DFT results

When trigonal Li2ZrCl6 (P-31c, trigonal) is calculated with r²SCAN+rVV10, the electron mass (in the ab plane) is 3.8 m_e and the electron mass (along c) is 26 m_e.
When orthorhombic CeCmZr2O7 (Imma, orthorhombic) is calculated with r²SCAN+U, the electron mass (along b) is 0.74 m_e, the electron mass (along c) is 0.81 m_e and the electron mass (along a) is 0.82 m_e.
When rhombohedral BiMg2AlO6 (R3, rhombohedral) is calculated with r2SCAN, the electron mass (in the ab plane) is 0.50 m_e and the electron mass (along c) is 0.44 m_e.
When orthorhombic Tl2PtBr2Cl2 (Pmm2, orthorhombic) is calculated with r²SCAN+rVV10, the electron mass (along b) is 0.51 m_e, the electron mass (along c) is 0.51 m_e and the electron mass (along a) is 2.4 m_e.
When hexagonal Ca10V3O12(PO4)3F2 (P-6, hexagonal) is calculated with r2SCAN, the electron mass (along c) is 31 m_e.
We ran r²SCAN+rVV10 on monoclinic KHICl (Pm, monoclinic) and found that its electron mass (at 4° from [101]) is 0.35 m_e, its electron mass (along b) is 0.46 m_e and its electron mass (at 22° from [10−1]) is 0.55 m_e.
When monoclinic LiBiAs2O7 (C2, monoclinic) is calculated with r2SCAN, the electron mass (at 9° from [10−1]) is 0.57 m_e, the electron mass (along b) is 1.3 m_e and the electron mass (at 23° from the normal to the ab plane) is 1.7 m_e.
We ran r²SCAN+rVV10 on trigonal Ba3P2Se8 (P-3m1, trigonal) and found that its electron mass (in the ab plane) is 0.30 m_e and its electron mass (along c) is 0.60 m_e.
When rhombohedral CuNi2SbO6 (R3, rhombohedral) is calculated with r²SCAN+U, the electron mass (in the ab plane) is 6.5 m_e and the electron mass (along c) is 26 m_e.
We ran r²SCAN+rVV10 on triclinic BaSb2F12 (P-1, triclinic) and found that its electron mass (at 6° from [111]) is 0.77 m_e, its electron mass (at 11° from [1−10]) is 0.81 m_e and its electron mass (at 14° from [11−1]) is 0.84 m_e.
We ran r²SCAN+rVV10 on monoclinic C14H12O8SZn (P2/c, monoclinic) and found that its electron mass (at 8° from the normal to the bc plane) is 5.7 m_e, its electron mass (along b) is 24 m_e and its electron mass (at 8° from c) is 32 m_e.
We ran r²SCAN+rVV10 on monoclinic BaAuScSe3 (P21/m, monoclinic) and found that its electron mass (along b) is 0.29 m_e, its electron mass (along a) is 0.34 m_e and its electron mass (normal to the ab plane) is 4.5 m_e.